At the HSE06@PBE level, CaMgF4 in P4/mmm shows a calculated band gap of 8.34 eV.

At the PBE level, Si substituting for Ga (site 2 of 4) in In3Ga4AlP8 in Pm (1 in 8) shows a lattice parameter along the a axis of 7.006 Å, a b-axis lattice constant of 4.001 Å, a c-axis length of 13.22 Å, a ⟨d_NN⟩ (dopant site, 4-fold coordination) of 2.330 Å and a change in average atomic volume of -0.144 %.

At the LDA level, a two-dimensional crystal of monoclinic tin platinum selenide SnPtSe4 in P2/m (2 layers) shows a conduction band minimum below the vacuum level of 4.87 eV.

At the LDA level, cubic titanium iron tin carbide Ti4Fe8SnC3 in Pm-3m shows a ρ of 8.082 g/cm3, a mean NN distance of 2.316 Å, a lattice parameter along the a axis of 5.462 Å, an average bond length from Sn to its 8 closest atoms of 2.465 Å and an average bond length from C to its 8 closest atoms of 2.334 Å.

According to optB86b-vdW, the neutral Zn vacancy (VZn) in orthorhombic Pt-Ag-Cu-Zn compound PtAgCuZn in Pmm2 (32-atom cell) has a DOS near E_F (about ±0.4 eV) of 0.348 states/eV per atom.

According to HSE06@PBE, the (100) surface of MgTaNbO6 in P-421m (7.1 Å film) has a calculated E_g^dir of 4.886 eV.

At the PBE level, rhombohedral Ba3Al3SiGe2 in R32 shows a DOS near E_F (about ±0.2 eV) of 0.553 states/eV per atom.

According to PBE+D3(BJ), a two-dimensional crystal of tetragonal NiBNBi in P4/nmm (1 layer) (remark: doubtful: the k-mesh, or the interpolation on it, may be too coarse) has a DOS near E_F (about ±0.2 eV) of 0.218 states/eV per atom.

At the HSE06 level, the (0001) surface of alpha-quartz GeO2 in P3121 (9.5 Å film) shows a calculated band gap of 5.20 eV. In experiments on bulk GeO2 (hexagonal, quartz type, P3121), the band gap is 6.6 eV.

At the PBEsol level, trigonal Nb-Mo-Al compound NbMoAl10 in P312 shows a DOS near E_F (about ±0.4 eV) of 0.427 states/eV per atom.

At the SevenNet-l3i5 (machine-learned potential) level, a (010)-oriented orthorhombic Zr-Ta-Mo compound ZrTaMo surface in Cmmm (6.9 Å film) shows a γ_surf of 1.54 J/m2.

At the r²SCAN level, a neutral K vacancy in KInS2 in R-3m (28-atom cell) shows a cell spin magnetic moment of 1 μB and a maximum atom-resolved spin moment of 0.060 μB.

At the PBE level, a (100)-oriented monoclinic W-Mo compound W2Mo surface in C2/m (9.5 Å film) shows a DOS near E_F (about ±0.2 eV) of 1.015 states/eV per atom.

At the HSE06@PBE level, monoclinic ordered Ge0.5Sn0.5O2 in C2 shows a calculated band gap of 4.14 eV.

According to PBEsol, a (101)-oriented tetragonal barium scandium oxide Ba3Sc2O6 surface in I4/mmm (12.1 Å film) has a mean NN distance of 2.180 Å, a distance between the top and bottom atomic planes of the slab of 11.57 Å and a shortest interatomic distance of 1.923 Å.

According to PW91, the neutral Y vacancy (VY) in monoclinic yttrium scandium nitride YSc2N3 in P2/m (24-atom cell) (remark: doubtful: the moment doesn't fit the electron count, so bands are partly filled on this k-mesh) has a calculated largest gap near E_F of 0.476 eV and a calculated HOMO-LUMO gap of 0.000 eV.

According to RPBE, a two-dimensional crystal of ordered WTe0.75S1.25 has a DOS near E_F (about ±0.4 eV) of 0.232 states/eV per atom.

At the PBEsol level, monoclinic yttrium scandium nitride YScN2 in C2/m shows a shear modulus (VRH average) of 137.4 GPa and a polycrystalline Young's modulus (Hill) of 330.1 GPa.

At the r²SCAN level, Al substituting for Cd in CdSnAs2 in R-3m (1 in 7) shows a DOS near E_F (about ±0.4 eV) of 0.451 states/eV per atom.

At the HSE06@PBE level, the (100) surface of SnSiO4 in P-421m (9.1 Å film) shows a conduction band minimum below the vacuum level of 5.19 eV.

At the SCAN level, rhombohedral aluminum gallium sulfide AlGaS3 in R3c shows a harmonic average of the effective mass of holes over crystal directions of 0.619 m0.

At the PBEsol level, rhombohedral aluminum hafnium zirconium carbide Al4HfZrC5 in R3m shows a lattice parameter along the a axis of 3.321 Å and a c-axis length of 40.75 Å.

According to LDA, a Hf-on-Nb substitution (HfNb) in rhombohedral ordered Ta0.5Nb0.5C in R-3m (1 in 7) has a DOS near E_F (about ±0.4 eV) of 0.319 states/eV per atom.

At the PBEsol level, HfPtS4 in P2/m shows a calculated band gap of 0.56 eV.